Crystal  Space group  Theory  Remark  Result
tetragonal indium oxide InO  I4/mmm, #139  DFT-PBEsol  -  elastic stiffness constant C44 21.87 GPa; Voigt-Reuss-Hill Poisson ratio ν_VRH 0.383
rhombohedral Bi4Pb8IBr3  R-3m, #166  PET-MAD-S 1.6 (machine-learned potential)  -  elastic stiffness constant C44 15.85 GPa; frequency of the highest optical mode at Γ in the computed cell 102.1 1/cm; energy of mixing ΔE_mix (reference states: Pb2BiI and Pb2BiBr, both in space group R-3m) 3.812 meV atom⁻¹; Voigt-Reuss-Hill Poisson ratio ν_VRH 0.337; isotropic aggregate VP 2.386 km s⁻¹; shear sound speed (polycrystalline) 1.184 km s⁻¹
tetragonal calcium gold phosphide CaAu4P2  P4_2/mnm, #136  PET-MAD-S 1.6 (machine-learned potential)  -  elastic stiffness constant C44 13.51 GPa; frequency of the highest optical mode at Γ in the computed cell 317.0 1/cm; Voigt-Reuss-Hill Poisson ratio ν_VRH 0.415; isotropic aggregate VP 3.200 km s⁻¹; shear sound speed (polycrystalline) 1.220 km s⁻¹; elastic Debye temperature θD 154.6 K
Ni5Al  P-62m  EAM (force field)  -  elastic stiffness constant C44 56.62 GPa; Voigt-Reuss-Hill Poisson ratio ν_VRH 0.326; isotropic aggregate VP 5.591 km s⁻¹; shear sound speed (polycrystalline) 2.840 km s⁻¹; elastic Debye temperature θD 426.9 K
NaMg2AlS4  I-42m  PET-MAD-S 1.6 (machine-learned potential)  -  elastic stiffness constant C44 30.25 GPa; Voigt-Reuss-Hill Poisson ratio ν_VRH 0.340; isotropic aggregate VP 6.069 km s⁻¹; shear sound speed (polycrystalline) 2.987 km s⁻¹; elastic Debye temperature θD 352.2 K
Cd4ZnSeTe4  R3m  Stillinger-Weber (force field)  -  elastic stiffness constant C44 18.86 GPa; Voigt-Reuss-Hill Poisson ratio ν_VRH 0.300; isotropic aggregate VP 3.610 km s⁻¹; shear sound speed (polycrystalline) 1.929 km s⁻¹; elastic Debye temperature θD 203.2 K
rhombohedral H3SBr  R3m, #160  DFT (LDA)  doubtful: it relaxed to a cell whose proportions differ from the given one's by over 8%  elastic stiffness constant C44 12.97 GPa; Voigt-Reuss-Hill Poisson ratio ν_VRH 0.295
Ba2LaRh  P4/nmm  PET-OMat-S (machine-learned potential)  -  elastic stiffness constant C44 7.63 GPa; Voigt-Reuss-Hill Poisson ratio ν_VRH 0.253; isotropic aggregate VP 2.482 km s⁻¹; shear sound speed (polycrystalline) 1.427 km s⁻¹; elastic Debye temperature θD 134.5 K
tetragonal Mg-Ir-Sn compound MgIrSn  P4/nmm, #129  MACE-MPA-0 (machine-learned potential)  -  elastic stiffness constant C44 12.22 GPa; Voigt-Reuss-Hill Poisson ratio ν_VRH 0.354
hexagonal Ni-Cu-Al compound Ni2Cu3Al3  P-62m, #189  DFT-PBEsol  -  elastic stiffness constant C44 81.46 GPa; Voigt-Reuss-Hill Poisson ratio ν_VRH 0.295; isotropic aggregate VP 6.147 km s⁻¹; shear sound speed (polycrystalline) 3.317 km s⁻¹; elastic Debye temperature θD 478.1 K
tetragonal magnesium yttrium selenide MgY2Se3  I4/mmm, #139  PET-OMat-S (machine-learned potential)  -  elastic stiffness constant C44 27.93 GPa; Voigt-Reuss-Hill Poisson ratio ν_VRH 0.257; isotropic aggregate VP 4.800 km s⁻¹; shear sound speed (polycrystalline) 2.744 km s⁻¹; elastic Debye temperature θD 318.3 K
In3GaN4  I-42m  GFN1-xTB (tight binding)  -  elastic stiffness constant C44 43.51 GPa; Voigt-Reuss-Hill Poisson ratio ν_VRH 0.312; Vickers hardness HV from an empirical formula 5.312 GPa; isotropic aggregate VP 4.600 km s⁻¹; shear sound speed (polycrystalline) 2.405 km s⁻¹; elastic Debye temperature θD 317.6 K
trigonal Co-Pt-Ni compound Co2Pt3Ni  P-3m1, #164  EAM (force field)  -  elastic stiffness constant C44 56.65 GPa; Voigt-Reuss-Hill Poisson ratio ν_VRH 0.370; isotropic aggregate VP 4.334 km s⁻¹; shear sound speed (polycrystalline) 1.971 km s⁻¹; elastic Debye temperature θD 282.2 K
tetragonal Zr-Ta-Zn compound Zr5TaZn4  P4/mmm, #123  MACE-MPA-0 (machine-learned potential)  -  elastic stiffness constant C44 71.52 GPa; Voigt-Reuss-Hill Poisson ratio ν_VRH 0.334
Pb2CdSnSe4  R3m  PET-OMAD-S (machine-learned potential)  -  elastic stiffness constant C44 30.00 GPa; Voigt-Reuss-Hill Poisson ratio ν_VRH 0.331; isotropic aggregate VP 3.274 km s⁻¹; shear sound speed (polycrystalline) 1.644 km s⁻¹; elastic Debye temperature θD 184.6 K
hexagonal Sc2TeS  P6_3/mmc, #194  MACE-MPA-0 (machine-learned potential)  -  elastic stiffness constant C44 64.98 GPa; Voigt-Reuss-Hill Poisson ratio ν_VRH 0.227; isotropic aggregate VP 5.426 km s⁻¹; shear sound speed (polycrystalline) 3.227 km s⁻¹; elastic Debye temperature θD 384.2 K
tetragonal Li2Rb2SeTe  P4mm, #99  PET-OMat-S (machine-learned potential)  -  elastic stiffness constant C44 10.50 GPa; Voigt-Reuss-Hill Poisson ratio ν_VRH 0.239; isotropic aggregate VP 3.121 km s⁻¹; shear sound speed (polycrystalline) 1.827 km s⁻¹; elastic Debye temperature θD 193.9 K
CoIn5  I4/mcm  SevenNet-0 (machine-learned potential)  -  elastic stiffness constant C44 7.98 GPa; Voigt-Reuss-Hill Poisson ratio ν_VRH 0.412; isotropic aggregate VP 3.197 km s⁻¹; shear sound speed (polycrystalline) 1.235 km s⁻¹; elastic Debye temperature θD 147.8 K
tetragonal V-Cr-Mn compound VCr2Mn  I4/mmm, #139  PET-OMat-S (machine-learned potential)  -  elastic stiffness constant C44 87.74 GPa; Voigt-Reuss-Hill Poisson ratio ν_VRH 0.283; isotropic aggregate VP 6.921 km s⁻¹; shear sound speed (polycrystalline) 3.810 km s⁻¹; elastic Debye temperature θD 556.9 K
VFe4AlSi2  R-3m  PET-OMat-S (machine-learned potential)  -  elastic stiffness constant C44 134.1 GPa; Voigt-Reuss-Hill Poisson ratio ν_VRH 0.254; isotropic aggregate VP 7.851 km s⁻¹; shear sound speed (polycrystalline) 4.511 km s⁻¹; elastic Debye temperature θD 671.2 K
trigonal Zn-Al compound Zn2Al3  P-3m1, #164  PET-OMAD-S (machine-learned potential)  -  elastic stiffness constant C44 1.63 GPa; Voigt-Reuss-Hill Poisson ratio ν_VRH 0.451
SrCa2Ga2  I4/mmm  PET-MAD-S 1.6 (machine-learned potential)  -  elastic stiffness constant C44 16.19 GPa; Voigt-Reuss-Hill Poisson ratio ν_VRH 0.288; isotropic aggregate VP 4.031 km s⁻¹; shear sound speed (polycrystalline) 2.198 km s⁻¹; elastic Debye temperature θD 232.5 K
TiPdIn  P-62m  MACE-MPA-0 (machine-learned potential)  -  elastic stiffness constant C44 38.02 GPa; Voigt-Reuss-Hill Poisson ratio ν_VRH 0.350; isotropic aggregate VP 4.381 km s⁻¹; shear sound speed (polycrystalline) 2.105 km s⁻¹; elastic Debye temperature θD 270.3 K
tetragonal Ca2Cs2AsSb  P4mm, #99  PET-OMat-S (machine-learned potential)  -  elastic stiffness constant C44 6.10 GPa; Voigt-Reuss-Hill Poisson ratio ν_VRH 0.262; isotropic aggregate VP 2.844 km s⁻¹; shear sound speed (polycrystalline) 1.614 km s⁻¹; elastic Debye temperature θD 154.9 K